DFT results

[ωB97M-V//ωB97X-D3(BJ)] the gas-phase dissociation AsH3 → AsH2 + H (remark: not checked against measurements): BDE at 0 K = 3.10 eV
[HSE06 + one-dimensional multiphonon theory] wurtzite gallium nitride, Si replacing Ga adjacent to a vacancy on the N sublattice, total spin moment of 1 μB in the +3 charge state and 0 μB in the +2 charge state, with a metastable structure in the +3 charge state (remark: one charge is never the lowest (negative U); the pair isn't bound at some charges; the repulsion is overstated; depends on where the coupling is taken; such values missed their lab check badly, and real capture can be far faster): hole capture cross section by direct multiphonon emission at 300 K for the defect in charge state +2 = 5.3e-24 cm², hole capture cross section by direct multiphonon emission at 450 K for the defect in charge state +2 = 1.3e-22 cm², hole capture coefficient Cp at 300 K by direct multiphonon capture, initial charge state +2 = 5.3e-17 cm³/s, local Arrhenius activation energy of the cross-section for capturing a hole at charge +2, near 300 K = 0.23 eV
[r²SCAN+rVV10] substrate-free HfO₂ film with a thickness of 8 cation layers, cut parallel to the (011) plane of the polar Pca21 crystal, polar c axis, 1 O adsorbed as peroxide per 37 Å² cell on each surface (remark: not checked against measurements; it may have no barrier to the lower form; only metastable): expansion (+) or contraction (−) of the 7–8 cation layer spacing relative to bulk (numbering starts at the face the polarization points toward) = -31.7 %
[rev-vdW-DF2] Cu(100) (clean surface), ordered monolayer of the phosphonic acid C11H25O3P (R-PO(OH)2 → RPO3H* + ½ H2, R = undecyl), Γ = 3.94 molecules nm⁻², 1/cell (remark: this kind of calculation missed its lab check; such tilts were far too large): angle between the chain axis and the surface normal = 47 °
[RPBE on rescaled PBEsol geometries] CoSi₂ (cobalt disilicide), densely packed step exposing a triangular microfacet (step B) on the (111) facet, fluorite phase, stoichiometric monolayer step from vicinal (331), unreconstructed 7.6 Å terraces topped by an intact Si-Co-Si triple layer, PBEsol-preferred edge termination at the middle of the chemical potential range, its most undercoordinated atom Co with 6 neighbors (remark: such dipoles came out smaller than the few measured ones): step-edge dipole p_step per unit cell along the step (positive if the work function drops) = 0.166 D
[HSE06-D3(BJ)//r²SCAN+rVV10 with a ωB97M-V cluster correction] Cl/Si(001)-(2×1), Cl-covered everywhere but the reaction site, reaction Cl* + H* → HCl(g) (recombinative desorption) at the two atoms of one dimer (Si-Cl and Si-H), 2.36 nm² slab cell (remark: not checked against measurements): reaction energy including product desorption = 3.08 eV, energy change of reaction up to the adsorbed products = 2.46 eV, energy cost of desorbing the gaseous product from the surface = 0.63 eV
[HSE06 + Boltzmann transport with a constant mean free path] YCo2Si2 (I4/mmm), r2SCAN structure (remark: the same calculation in r2SCAN missed its lab check): Hall carrier concentration nH at 295 K (from the magnitude of the mean RH) = 2.36 ×10²² cm⁻³, Hall mobility μH at 295 K per nanometer of mean free path = 1.65 cm²/Vs
[RPBE//rev-vdW-DF2] reaction Mo(N(CH3)2)2* → Mo(N(CH3)2)* + N(CH3)2* on Mo/N-terminated β-Mo2N(001) (remark: the saddle has no imaginary mode on a rigid slab; an earlier saddle may be higher): ETS − EIS, with the adsorbed reactant as initial state = 1.30 eV
[ωB97M-V//ωB97X-D3(BJ)] electron-induced fragmentation of gas-phase VBr into Br⁺, a neutral vanadium atom and 2 outgoing electrons (remark: not checked against measurements; includes a large, rough spin-orbit shift; a ground state's spin is unsure): thermochemical onset at 0 K = 15.30 eV
[HSE06-D3(BJ)//r²SCAN+rVV10] fluorinated α-Al2O3(0001), with 15.3 F per nm², ligand transfer F* + BBr3 → Br* + BFBr2, which hands Br to a top Al atom (originally bonded to 3 O and 3 F), 1.37 nm² cell (remark: not checked against measurements): adsorption energy E_ads prior to reaction, with negative values for exothermic adsorption = -0.48 eV, energy change of reaction at infinite separation of reactants and products, using the lowest-energy form of the surface found = 0.56 eV
[optB88-vdW//rev-vdW-DF2] reaction Rh(EtCp)(cod)(g) + 15 (CH3)2NNH2(g) → Rh(s) + 15 CH3NCH2(g) + 15 HCN(g) + 51/2 H2(g), cod: 1,5-cyclooctadiene (remark: this method missed its lab check, putting depositions too far uphill): ZPE-uncorrected reaction energy (electronic energies only) = 26.54 eV, Gibbs free energy of reaction at 200 °C and 1 bar partial pressure of each gas = -8.57 eV, Gibbs free energy of reaction at 300 °C and 1 bar partial pressure of each gas = -14.33 eV, Gibbs free energy of reaction at 400 °C and 1 bar partial pressure of each gas = -20.18 eV
[r²SCAN] molybdenite (molybdenum disulphide) (P6₃/mmc), N replacing S, 2H polytype, experimental lattice constants, charge state -1: mean Bader charge per atom for 3 Mo atoms lying 2.0 Å from the defect center = 1.39 e, Bader charge on a single S atom at 2.7 Å from the defect centre = -0.62 e, mean Bader charge per atom for 6 S atoms lying 3.2 Å from the defect center = -0.65 e, mean Bader charge per atom for 3 Mo atoms lying 3.8 Å from the defect center = 1.26 e, mean Bader charge per atom for 2 S atoms lying 4.0 Å from the defect center = -0.62 e, Bader charge on a single S atom at 4.1 Å from the defect centre = -0.65 e
[LAK + Boltzmann transport with a constant mean free path] NaAg₂ (Fd3̄m), r2SCAN lattice parameters and atomic positions (remark: the same calculation in r2SCAN missed its lab check): ordinary Hall coefficient for ωcτ ≪ 1 at 295 K (RH < 0 for electrons) = -1.66 ×10⁻¹⁰ m³/C
[r²SCAN (VASP)] Al₃Sc (scandium trialuminide) (Pm3̄m), substitutional Ru on the Sc sublattice at an anti-phase boundary on (111), fault vector 1/2[11̄0] (remark: not checked against measurements; the reference site may not be converged; a lower structure may be missing): E_seg at the site nearest the fault plane, negative for binding = -1.000 eV, change in the fault energy per 1% of sites (of the Sc sites, estimated for a dilute random solution) = -11.8 mJ/m²
[HSE06] bixbyite In2O3 (Ia-3), Sc on In's site, in its lowest form at each charge (remark: not checked against measurements): charge-state transition level (+/0) referenced to the VBM = 0.16 eV, linear pressure coefficient of ε(+1/0) − E_VBM = -13 meV/GPa, pressure coefficient of EC − ε(+1/0) = 51 meV/GPa
[PBE0-D3(BJ) on r²SCAN+rVV10 geometries] non-crystalline SiBCN with 8 atom % H (represented by Si₂₈B₂₄N₅₄C₈H₁₀), reaction Si-C + HBr → Si-Br + H-C of one molecule with one Si-C bond, at one 1.89 Å bond picked for a low transition state and as typical, with the attacked Si bonded to 2 N and 2 C, and the leaving C to 1 B and 3 Si at angles of 81°, 103° and 115° to the bond (remark: the same calculation in r2SCAN+rVV10 missed its lab check on reaction energies; the glass is a bond-switching model; other bonds change too; this glass's gap and easiest reactions may be those of defects; the molecule splits at another bond first): net reaction energy E_rxn (reference: molecule in vacuum and empty glass matrix, negative values favorable) = -0.23 eV
[r²SCAN] H_i near the SiO₂/Si₀.₇₅Ge₀.₂₅(001) interface, Si₀.₇₅Ge₀.₂₅ coherently strained to Si, Si₀.₇₅Ge₀.₂₅ side of interface 2, 0.9 Å in, coordinated by 2 Si when charged +1 and by 1 Si when charged -1 (remark: one site in one model; a metastable level in HSE06; the same calculation in HSE06 missed its lab check): Et − Ev (+1/0), Si₀.₇₅Ge₀.₂₅ = 0.47 eV, Et − Ev (0/-1), Si₀.₇₅Ge₀.₂₅ = 0.24 eV
[scalar-relativistic CCSD(T)] free pair of neutral scandium and silver atoms, lowest potential curve found, separated-atom asymptote set to zero (remark: not checked against measurements): pair interaction energy at an interatomic distance of 0.3 Å = 6736.4 eV, pair interaction energy at an interatomic distance of 0.35 Å = 4524.8 eV, pair interaction energy at an interatomic distance of 0.4 Å = 3168.7 eV, pair interaction energy at an interatomic distance of 0.45 Å = 2290.1 eV, pair interaction energy at an interatomic distance of 0.5 Å = 1697.9 eV, pair interaction energy at an interatomic distance of 0.6 Å = 980.1 eV
[BEEF-vdW on rescaled rev-vdW-DF2 geometries] one Cu atom filling a monovacancy 4.2 Å beneath the Ru(0001) surface (remark: the same calculation in rev-vdW-DF2 missed its lab check on pure metals): Cu-for-Ru substitution energy vs. solid copper and ruthenium = 0.80 eV
[ωB97M-V//ωB97X-D3(BJ)] gas-phase dissociative electron attachment e⁻ + MoO2(NMe2) → MoO(NMe2)⁻ + O (remark: not checked against measurements): thermochemical onset at 0 K = 5.65 eV
[ωB97M-V//r²SCAN+rVV10] (100) face of ZnCl₂ in the δ phase, reaction Zn(CH3CN)* + CH3CN(g) → Zn(CH3CN)2* at a top Zn atom (originally bonded to 4 Cl), lateral cell area of 1.82 nm² (remark: not checked against measurements; a state may be metastable): reaction energy of the ligand's uptake = -0.47 eV
[LAK on r²SCAN geometries] amorphous In-Ga-Zn-O (In:Ga:Zn = 1:4:1), Ga atom (bonded to 4 O; 3.99 Å from the defect) at an O vacancy holding one H (charge -1; as H on metal; the missing O was bonded to 3 Ga; nearest metals Ga at 1.8 Å, Ga at 2.0 Å, Ga at 2.3 Å, In at 2.8 Å and Ga at 2.9 Å) (remark: such values missed their lab check; a learned potential made the glass; metals trap two of the electrons, and in HSE06 such forms are almost never as stable as charge +1; includes a lasting rearrangement of the glass): ⁷¹Ga quadrupole coupling C_Q (eQV_zz/h) = -9.2 MHz
[r²SCAN+rVV10] wurtzite Al₀.₆₇Sc₀.₃₃N(0001) capacitor with short-circuited Al(111) electrodes, 8 cation planes thick, ordered alloy with zigzag chains of the rarer cation, fcc Al strained to fit the film, abrupt single-domain model, with 1/3 N removed and 1/3 O added for each outermost cation at its top interface, polarized toward the top interface, planes counted from the interface that the polarization points away from (remark: not checked against measurements; an electrode reconstructed): average Bader charge of the cations in cation plane 1 = 2.22 e, average Bader charge of the cations in cation plane 2 = 2.23 e, average Bader charge of the cations in cation plane 3 = 2.22 e, average Bader charge of the cations in cation plane 4 = 2.23 e, average Bader charge of the cations in cation plane 5 = 2.23 e, average Bader charge of the cations in cation plane 6 = 2.23 e
[RPBE on rescaled r²SCAN geometries] Os (osmium) (P6₃/mmc), vacancy-trapped oxygen, exposed to H₂O and H₂ at 1 bar each, equilibrium vacancy population, compound formation suppressed (remark: not checked against measurements): log₁₀ ceq (dissolved O atoms per host atom, T = 100 °C) = -66.5, log₁₀ ceq (dissolved O atoms per host atom, T = 400 °C) = -37.7, log₁₀ ceq (dissolved O atoms per host atom, T = 800 °C) = -24.3